| compound | space group | case | functional | mean fractional linewidth ⟨Γ/ω⟩ at T = 300 K from the r2SCAN+U phonon Boltzmann equation [%] | κ_C/(κ_P + κ_C) at T = 300 K (r2SCAN+U phonon BTE) [%] |
|---|---|---|---|---|---|
| HgFe2O4 | Fd-3m | temperature: 300, grain: 50 | Boltzmann equation in r²SCAN+U | 3.47 | 14.12 |